Calculated properties

LaPdSi (space group P4/nmm, No. 129) | r2SCAN | magnetization M: 0.00 μB per atom